Simulation summary

We ran PET-MAD-S 1.6 (machine-learned potential) on Zn2ZrF8 (110) (C2/m) (film 11.2 angstroms in thickness) and found that its surface energy is 0.86 J/m².
We ran r²SCAN on Ta4CoSi (100) (I422) (film 12.2 angstroms in thickness) and found that its density of states within about 0.2 eV of the Fermi level is 0.791 states/eV per atom.
When a two-dimensional structure of RhTeBr (P3m1) (4-layer) is calculated with MGGAC (remark: doubtful), the work function is 4.22 eV.
When Ag2CdGeSe3Te (010) (Cm) (film 8.4 angstroms in thickness) is calculated with GAM, the electron affinity is 4.38 eV.
We ran PBEsol on Na3CaTa4N8 (R-3m) and found that its volume is 11.7 Å³ per atom.
We ran PET-MAD-S 1.6 (machine-learned potential) on the neutral Cd self-interstitial in ordered Cd0.6Zn0.4S (Imm2) (30-atom supercell, referenced to the pure elements) and found that its formation energy is 3.38 eV.
When the neutral Ni vacancy in YNiCu (Pmma) (24 atoms/cell) is calculated with HSE06, the density of states within about 0.4 eV of the Fermi level is 0.457 states/eV per atom.
We ran r²SCAN on Sc2Te (I4/mmm) and found that its lattice constant a is 4.108 Å, its lattice constant c is 16.11 Å, its density is 5.316 g/cm³, its mean distance to the nearest neighbour is 2.924 Å and its mean distance from Te to its 9 nearest neighbours is 2.996 Å.
When a Sr-on-Ba substitution in BaAg2Sb2 (Cmme) (1/6 substitution) is calculated with r²SCAN, the density of states within about 0.4 eV of the Fermi level is 0.297 states/eV per atom.
When the neutral P vacancy (site 3 of 3) in ordered InP0.75Sb0.25 (R3m) (32-atom supercell, referenced to the pure elements) is calculated with HSE06 (remark: doubtful: it includes the strain energy of another functional's geometry), the formation energy is 2.42 eV.
We ran MACE-MPA-0 (machine-learned potential) on N substituting for C in YAlCO (R-3m) (1 in 8) and found that its substitution energy is -2.25 eV.
We ran HSE06 on a Ga-on-Mg substitution in MgCuP (P6_3/mmc) (Ga doping level: 5.56%) and found that its density of states within about 0.4 eV of the Fermi level is 0.079 states/eV per atom.
When neutral Ti on the Pt site in TiIrPt2 (P4/mmm) (32 atoms/cell) is calculated with r2SCAN-L, the density of states within about 0.4 eV of the Fermi level is 0.544 states/eV per atom.
We ran HSE06+D3(BJ) on a two-dimensional structure of HfNb2Te6 (C2/m) (2-layer) and found that its work function is 4.99 eV.
We ran r²SCAN on Hg substituting for Zn in Zn2Sn2As3Sb (C2) (1 in 8) and found that its lattice constant a is 13.41 Å, its lattice constant b is 6.018 Å, its lattice constant c is 6.018 Å, its mean distance from the doped site to its 4 nearest neighbours is 2.662 Å and its change in volume per atom is 1.572 %.
When Ga3PAs2 (010) (Cmc2_1) (film 10.2 angstroms in thickness) is calculated with r2SCAN+SOC, the ionization energy is 5.13 eV.